Calculated properties

- (100) HgK₂SeTe surface (space group P2₁/m, #11), 15.9 Å film: HSE06 hybrid DFT surface energy 0.10 J/m2
- (112̄0) GaCuNb₄C₂ surface (space group P6̄m2, #187), 6.2 Å film: HSE06 hybrid DFT (remark: doubtful: it includes the strain energy of another functional's geometry) surface energy 2.57 J/m2
- MgY2S3 (space group P-3m1), (10-10) surface, 9.8 Å film: DFT (PBEsol) surface energy 1.40 J/m2
- La2Rh3Zn (space group P63/mmc), (10-10) surface, 14.5 Å film: HSE06 hybrid DFT (remark: doubtful: it includes the strain energy of another functional's geometry) surface energy 1.29 J/m2
- TiNiAl2 (space group P3m1), (11-20) surface, 8.4 Å film: PET-OMat-S (machine-learned potential) surface energy 1.31 J/m2
- (010) RbFrO₄ surface (space group C2/m, #12), 4.3 Å film: MS0 (remark: doubtful: it includes the strain energy of another functional's geometry) surface energy 0.24 J/m2
- (112̄0) TaHfCN surface (space group P3m1, #156), 7.7 Å film: HSE06 hybrid DFT (remark: doubtful: it includes the strain energy of another functional's geometry) surface energy 3.33 J/m2
- (112̄0) Co₂BaF₆ surface (space group P3̄1m, #162), 5.3 Å film: DFT (PBEsol) surface energy 0.39 J/m2
- (110) AuNbZr₂ surface (space group P4/mmm, #123), 4.8 Å film: HSE06 hybrid DFT (remark: doubtful: it includes the strain energy of another functional's geometry) surface energy 1.70 J/m2
- RhCo (space group P-3m1), (10-10) surface, 11.3 Å film: PET-OMat-S (machine-learned potential) surface energy 2.19 J/m2
- Zr3Al2O (space group P4132), (001) surface, 5.5 Å film: r2SCAN+rVV10 surface energy 2.11 J/m2
- (110) ZrMnSrN₃ surface (space group P2₁/m, #11), 9.0 Å film: vdW-DF2 (remark: doubtful: it includes the strain energy of another functional's geometry) surface energy 0.97 J/m2